Task: estimate the HSE result for Pb5Zn2Se2Te5 (R3m).
Answer: computed smallest direct gap 1.157 eV

Task: estimate the r2SCANh result for B$_4$P$_3$As (P3m1, no. 156) (shear strain of +2.4% between the [11-20] and [1-100] directions).
Answer: computed smallest direct gap 2.934 eV

Q: What does r2SCANh give for NaTaI6 (C2/m) (+2% biaxial strain in the (010) plane)?
A: The computed smallest direct gap is 1.855 eV.

Q: What does HSE give for In$_4$AlP$_4$Sb (Imm2, no. 44)?
A: The computed smallest direct gap is 0.990 eV and the median energy of the optical transitions is 4.595 eV.

Q: What does HSE give for ZnCdHg$_4$S$_2$Se$_4$ (Cm, no. 8)?
A: The computed smallest direct gap is 0.665 eV.

Task: estimate the r²SCAN result for Ga$_3$Al$_2$P$_4$Sb (Imm2, no. 44) (+4.5% biaxial (001) strain at constant perpendicular cell length).
Answer: computed smallest direct gap 0.961 eV

Task: estimate the LDA result for CaGeTe2 (P4/mmm).
Answer: computed smallest direct gap 0.879 eV

Task: estimate the HSEsol result for Ac$_2$O$_3$ (actinium oxide) (P-3m1, no. 164) (-3% biaxial (0001) strain at constant perpendicular cell length).
Answer: computed smallest direct gap 5.153 eV